DFT results

We ran r²SCAN with the gap of HSE06, with independent particles on LiInSi (space group F-43m) and found that its extinction coefficient k of the film at 365 nm is 2.96 and its index of refraction of the film at 365 nm is 4.48. We ran r²SCAN with the gap of HSE06, with independent particles on CsFe2As2 (space group I4/mmm) and found that its extinction coefficient k of the film at 365 nm is 1.77 and its index of refraction of the film at 365 nm is 2.52.